Computed values

| crystal | case | theory | remark | result |
|---|---|---|---|---|
| Pca21 Al:ZrO₂ (6.25% Al on the cation sublattice, 1.56% compensating V_O on the O sublattice, dopants filling adjacent (001) cation planes in sequence) | stress-free Zr₃₀Al₂O₆₃ cell, monodomain, 1 = long axis, 3 = polarization direction with fluorite as the nonpolar reference | DFT (PBEsol) | not checked against measurements | C11 322 GPa; C22 366 GPa; C33 367 GPa; C23 125 GPa; C13 101 GPa; C12 128 GPa |
| wurtzite GaN with Ca on 16.7% of the cation sites and Zr on 16.7% of the cation sites | (0001) film at -2% biaxial strain, one quasi-random Ga32Ca8Zr8N48 cell, single domain | DFT (LDA) | not checked against measurements | C11 250 GPa; C12 135 GPa; C13 125 GPa; C33 260 GPa; C44 52 GPa |
| Mg- and Mo-codoped o-HfO₂ (Pca2₁), Mg at 3.12% and Mo at 3.12% of the cation sublattice | fully relaxed (zero stress), one Hf₃₀MgMoO₆₄ SQS realization, single ferroelectric domain, Voigt axes 1 ∥ long lattice vector and 3 ∥ P counted from fluorite | DFT (r2SCAN) | not checked against measurements | C11 336 GPa; C22 396 GPa; C33 393 GPa; C23 124 GPa; C13 92 GPa; C12 124 GPa |
| Y- and Mo-codoped o-HfO₂ (Pca2₁), Y at 12.5% and Mo at 6.25% of the cation sublattice | fully relaxed (zero stress), one Hf₂₆Y₄Mo₂O₆₄ SQS realization, single ferroelectric domain, Voigt axes 1 ∥ long lattice vector and 3 ∥ P counted from fluorite | DFT (r2SCAN) | not checked against measurements | C11 291 GPa; C22 363 GPa; C33 367 GPa; C23 118 GPa; C13 84 GPa; C12 111 GPa |
| polar orthorhombic (Pca21) Hf₀.₂₅Zr₀.₇₅O₂ with Mg on 6.25% of the cation sites and compensating vacancies on 3.12% of the O sites | fully relaxed (zero stress), one Zr₂₃Hf₇Mg₂O₆₂ SQS realization, single ferroelectric domain, Voigt axes 1 ∥ long lattice vector and 3 ∥ P counted from fluorite | DFT (LDA) | not checked against measurements | C11 353 GPa; C22 386 GPa; C33 389 GPa; C23 137 GPa; C13 118 GPa; C12 152 GPa |
| wurtzite ZnS alloyed with Mg at 16.7% of the cation sites | zero stress, one Zn₄₀Mg₈S₄₈ special quasirandom structure (SQS), single-domain | r2SCAN+rVV10 | not checked against measurements | C11 121 GPa; C12 60 GPa; C13 48 GPa; C33 141 GPa; C44 26 GPa |
| polar orthorhombic (Pca21) ZrO₂ with Sc on 12.5% of the cation sites and compensating vacancies on 3.12% of the O sites | biaxially strained (-2%) (001) film, one Zr₂₈Sc₄O₆₂ special quasi-random supercell, monodomain state, direction 1 the long axis and direction 3 the polar axis, with P measured from fluorite | DFT (PBEsol) | not checked against measurements; the polar phase is strongly distorted | C11 330 GPa; C22 408 GPa; C33 413 GPa; C23 160 GPa; C13 97 GPa; C12 191 GPa |
| Mg- and Ta-codoped o-Hf₀.₅Zr₀.₅O₂ (Pca2₁), Mg at 3.12% and Ta at 6.25% of the cation sublattice | fully relaxed (zero stress), one Zr₁₅Hf₁₄Ta₂MgO₆₄ SQS realization, single ferroelectric domain, Voigt axes 1 ∥ long lattice vector and 3 ∥ P counted from fluorite | DFT (LDA) | not checked against measurements | C11 406 GPa; C22 400 GPa; C33 383 GPa; C23 133 GPa; C13 126 GPa; C12 164 GPa |
| strontium- and hafnium-codoped wurtzite GaN, with 8.33% and 8.33% of cation sites occupied, respectively | zero stress, one Ga₄₀Sr₄Hf₄N₄₈ special quasirandom structure (SQS), single-domain | DFT (r2SCAN) | not checked against measurements | C11 285 GPa; C12 126 GPa; C13 102 GPa; C33 294 GPa; C44 78 GPa |
| Ca- and Nb-codoped o-HfO₂ (Pca2₁), Ca at 6.25% and Nb at 12.5% of the cation sublattice | fully relaxed (zero stress), one Hf₂₆Nb₄Ca₂O₆₄ SQS realization, single ferroelectric domain, Voigt axes 1 ∥ long lattice vector and 3 ∥ P counted from fluorite | r2SCAN+rVV10 | not checked against measurements; linear only in small strains | C11 355 GPa; C22 393 GPa; C33 387 GPa; C23 132 GPa; C13 117 GPa; C12 138 GPa |
| polar orthorhombic (Pca21) HfO2 with C on 3.12% of the anion sites and compensating vacancies on 3.12% of the O sites | stress-free, Hf32C2O60 cell, single domain, axis 1 the long one and 3 along the polarization as counted from fluorite | r2SCAN+rVV10 | not checked against measurements | C11 404 GPa; C22 400 GPa; C33 398 GPa; C23 134 GPa; C13 123 GPa; C12 160 GPa |
| strontium- and germanium-codoped wurtzite GaN, with 4.17% and 4.17% of cation sites occupied, respectively | zero stress, one Ga₄₄Sr₂Ge₂N₄₈ special quasirandom structure (SQS), single-domain | DFT (PBEsol) | not checked against measurements | C11 314 GPa; C12 122 GPa; C13 96 GPa; C33 346 GPa; C44 83 GPa |
| Sc/H co-substituted polar orthorhombic ZrO₂, Sc at 3.12% of the cation sublattice and H at 1.56% of the anion sublattice | fully relaxed (zero stress), one Zr₃₁ScO₆₃H SQS realization, single ferroelectric domain, Voigt axes 1 ∥ long lattice vector and 3 ∥ P counted from fluorite | hybrid DFT (HSE06) | not checked against measurements | C11 352 GPa; C22 398 GPa; C33 395 GPa; C23 129 GPa; C13 100 GPa; C12 134 GPa |
| Si- and Ce-codoped o-ZrO₂ (Pca2₁), Si at 3.12% and Ce at 3.12% of the cation sublattice | fully relaxed (zero stress), one Zr₃₀SiCeO₆₄ SQS realization, single ferroelectric domain, Voigt axes 1 ∥ long lattice vector and 3 ∥ P counted from fluorite | DFT (r2SCAN) | not checked against measurements | C11 301 GPa; C22 366 GPa; C33 373 GPa; C23 125 GPa; C13 93 GPa; C12 115 GPa |
| HfO₂ in the polar orthorhombic Pca2_1 structure with Se substituted on 3.12% of the anion sites | stress-free Hf₃₂O₆₂Se₂ cell, monodomain, 1 = long axis, 3 = polarization direction with fluorite as the nonpolar reference | hybrid DFT (HSE06) | not checked against measurements | C11 361 GPa; C22 368 GPa; C33 365 GPa; C23 126 GPa; C13 102 GPa; C12 152 GPa |
| anion-substituted WZ GaN ([P] = 8.33% of anions) | fully relaxed Ga₄₈P₄N₄₄ supercell, single-domain | r2SCAN+rVV10 | not checked against measurements | C11 333 GPa; C12 125 GPa; C13 90 GPa; C33 375 GPa; C44 89 GPa |